an AbA–BcB–CaC–BcB–CaC–AbA-stacked 6-layer MoS2 slab (sites lettered from the bottom, anions in capitals) was studied in HSE06 on r2SCAN+rVV10 geometries (remark: not checked against measurements), where its atom-averaged electrostatic potential of layer 2 minus that of layer 1 (counting from the bottom) equals -43.3 mV, its atom-averaged electrostatic potential of layer 3 minus that of layer 2 (counting from the bottom) equals -50.3 mV, its atom-averaged electrostatic potential of layer 4 minus that of layer 3 (counting from the bottom) equals 49.8 mV, its atom-averaged electrostatic potential of layer 5 minus that of layer 4 (counting from the bottom) equals -51.0 mV and its atom-averaged electrostatic potential of layer 6 minus that of layer 5 (counting from the bottom) equals -56.8 mV.

a 3-layer stack of α-In2Se3-type In2S3 (fourfold side down) in AbBcA BaAcB AbBcA stacking (sites lettered from the bottom, anions in capitals) was studied in r2SCAN+rVV10 (remark: not checked against measurements; rough, as the gap is nearly or fully closed), where its atom-averaged electrostatic potential of layer 2 minus that of layer 1 (counting from the bottom) equals -977.6 mV, its transferred electron density Δn from layer 1 (lower) to layer 2 (upper) equals -15.84 ×10¹² cm⁻², its atom-averaged electrostatic potential of layer 3 minus that of layer 2 (counting from the bottom) equals -967.1 mV and its transferred electron density Δn from layer 2 (lower) to layer 3 (upper) equals -16.27 ×10¹² cm⁻².